Computed values

[BLYP] VReS4, sheet: electron affinity (EA) = 4.30 eV